Computed values

r²SCAN run on amorphous InGaZnO4 generated with a cooling rate of 3 K/ps, Ga atom (bonded to 4 O at 1.83 to 1.88 Å) (the lower in coupling of 2 such), no defects, quench #7 (remark: such values missed their lab check; a learned potential made the glass) finished: C_Q(⁷¹Ga) = -6.0 MHz, EFG tensor asymmetry = 0.85